* Pt3Rh2Se10 in P-3m1: r²SCAN+rVV10 average interband contribution to Im(ε) in the 800–2500 nm range 30
* Co₂ScSi₃ in No. 12: r2SCAN average interband contribution to Im(ε) in the 800–2500 nm range 27
* AlGa₂Hf₆ in No. 189: r2SCAN average interband contribution to Im(ε) in the 800–2500 nm range 29
* BiInSc₆ in No. 123: r2SCAN average interband contribution to Im(ε) in the 800–2500 nm range 29